{"formula": "trigonal Mg₃Ge₂O₉H₄", "sg": "P31m", "xc": "r2SCAN+rVV10", "density ρ [g/cm3]": 3.26, "energy relative to competing phases [meV per atom]": -9, "atomisation energy per atom [eV per atom]": 4.75}
{"formula": "tetragonal CaCl₂O₈", "sg": "P4̄2m", "xc": "r2SCAN meta-GGA", "magnetic moment [μB/atom]": 0.00}